Crystal & Symmetry & System & Functional & Margin from the conduction edge up to the lowest empty d level by G0W0 from r2SCAN [eV] \\
\hline
tetragonal FeTiTaO$_{6}$ & P4$_{2}$nm & - & spin-polarised G0W0@r²SCAN & 0.00 \\
cubic TiV$_{2}$O$_{4}$ & Fd-3m & start: r²SCAN & spin-polarised G0W0@r²SCAN & 0.00 \\